Calculated properties

a-SiO<sub>2</sub> with OH coverage of 4.1 nm⁻², C atom (in a molecule with no bond to the surface; bonded to 3 H and O; one of 3 alike) of intact adsorbed Si(nPr)(OMe)3, surface coverage 0.69 nm⁻² / r²SCAN ΔSCF on r²SCAN+rVV10 geometries (remark: not checked against measurements; one small patch, and a learned potential made the glass; the surface is metastable, as it has a lower form) / core-level C 1s binding-energy shift (relative to C bonded to 3 H and O in gaseous Si(nPr)(OMe)3, a mean over 3 such atoms): -0.03 eV / initial-state part of the C 1s shift (relative to C bonded to 3 H and O in gaseous Si(nPr)(OMe)3, a mean over 3 such atoms): 0.60 eV / final-state (screening) part of the C 1s shift (relative to C bonded to 3 H and O in gaseous Si(nPr)(OMe)3, a mean over 3 such atoms): -0.63 eV
clean GaN(10-10), C atom (bonded to O, and to N and Ga of the surface) of intact adsorbed CO, surface coverage 1.01 nm⁻² / HSE06 ΔSCF on r²SCAN+rVV10 geometries (remark: not checked against measurements) / C 1s core-level shift (CLS) from the line of C bound to O in gas-phase CO: -4.95 eV
Ru(0001)-(2×2) with 0.25 ML of O in hcp sites, C atom (in C6H5S; bonded to H and 2 C, and to Ru of the surface; C-C 1.44 to 1.45 Å, C-surface Ru 2.20 Å; one of 3 alike) of reacted PhSH (split into C6H5S (on O and Ru) and H (on Ru)), surface coverage 0.99 nm⁻² / r²SCAN ΔSCF on r²SCAN+rVV10 geometries (remark: not checked against measurements; other products may be lower) / core-level C 1s binding-energy shift (relative to C bonded to H and 2 C in gaseous PhSH, a mean over 3 such atoms, after adding the adsorbate-free surface's work function): -1.19 eV / initial-state part of the C 1s shift (relative to C bonded to H and 2 C in gaseous PhSH, a mean over 3 such atoms, after adding the adsorbate-free surface's work function): 1.53 eV / final-state (screening) part of the C 1s shift (relative to C bonded to H and 2 C in gaseous PhSH, a mean over 3 such atoms, after adding the adsorbate-free surface's work function): -2.72 eV
pristine monoclinic HfO<sub>2</sub>(-111), C atom (bonded to O and Co; one of 5 alike) of intact adsorbed dicobalt hexacarbonyl tert-butylacetylene, surface coverage 0.76 nm⁻² / r²SCAN ΔSCF on r²SCAN+rVV10 geometries (remark: not checked against measurements; at best metastable, as a reacted form is lower; less sure, as electrons probably drifted into a level that the hole pulls down) / core-level C 1s binding-energy shift (relative to C bonded to O and Co in gaseous CCTBA, a mean over 6 such atoms): -1.02 eV / final-state (screening) part of the C 1s shift (relative to C bonded to O and Co in gaseous CCTBA, a mean over 6 such atoms): -0.98 eV
amorphous Al2O3 with 7.2 OH per nm², C atom (bonded to 2 H, O and C; one of 4 alike) of intact adsorbed Si(OEt)4, coverage 0.45 per nm² / r²SCAN ΔSCF on r²SCAN+rVV10 geometries (remark: not checked against measurements; one small patch, and a learned potential made the glass; the surface is metastable, as it has a lower form) / core-level C 1s binding-energy shift relative to C bonded to 2 H, O and C in gaseous Si(OEt)4: 0.09 eV / initial-state part of the C 1s shift (relative to C bonded to 2 H, O and C in gaseous Si(OEt)4): 0.95 eV / final-state (screening) part of the C 1s shift (relative to C bonded to 2 H, O and C in gaseous Si(OEt)4): -0.86 eV
bare Ge(100) slab with p(2×2) dimer buckling, C atom (bonded to 3 H and Si; one of 3 alike) of intact adsorbed SiMe3(NMe2), surface coverage 0.78 nm⁻² / r²SCAN ΔSCF on r²SCAN+rVV10 geometries (remark: not checked against measurements) / ΔBE(C 1s) vs. C bonded to 3 H and 1 Si in Me3SiNMe2(g): -0.18 eV
clean MgO(100), C atom (in a molecule with no bond to the surface; bonded to H, 2 C and Hf; one of 5 alike) of intact adsorbed HfCp(NMe2)3, surface coverage 0.71 nm⁻² / r²SCAN ΔSCF on r²SCAN+rVV10 geometries (remark: not checked against measurements) / ΔE<sub>B</sub>(C 1s) vs. C bonded to H, 2 C and Hf in HfCp(NMe2)3(g): 0.03 eV / initial-state part of the C 1s shift (relative to C bonded to H, 2 C and Hf in gaseous HfCp(NMe2)3): 0.72 eV / final-state (screening) contribution to the C 1s core-level binding-energy shift relative to C bonded to H, 2 C and Hf in gaseous HfCp(NMe2)3: -0.69 eV
hydrogen-terminated silicon (110) with one hydrogen atom on each outermost silicon atom, C atom (in C5H9O2; bonded to 3 H and C; one of 2 alike) of reacted acetylacetone (enol) (turned into C5H9O2 (with H from the slab, on Si)), surface coverage 0.80 nm⁻² / HSE06 ΔSCF on r²SCAN+rVV10 geometries (remark: not checked against measurements; other products may be lower) / C 1s core-level shift relative to C bonded to 3 H and C in gas-phase Hacac, averaged over 2 such atoms: -1.59 eV